We ran r2SCAN+rVV10 on the band of the umbrella of SiH3 bonded to Ge (one mode per cell) at the reacting site after the step SiH3CH3(g) → SiH3* + CH3* (at neighbouring atoms of two dimers in one row (bare Ge and bare Ge)) on otherwise H-terminated Si(001)-2×1 (cell area 2.4 nm²) (remark: not checked against measurements; this method's intensities are noisy on Si and Ge, and weak ones by twofold or more; the product may have lower forms) and found that its infrared band strength per cell for out-of-plane polarisation is 140 km/mol. We ran rev-vdW-DF2 on the band of the symmetric C-H stretch of CH3 bonded to Si (3 modes per cell) at the reacting site after the step O-H* + SiMe3(OEt) → O-SiMe3* + EtOH on amorphous SiO2 slab bearing 4.1 OH per square nanometer of surface (cell area 1.5 nm²) (remark: not checked against measurements; one small patch, and a learned potential made the glass; the product may have lower forms) and found that its infrared band strength per cell for out-of-plane polarisation is 2.9 km/mol.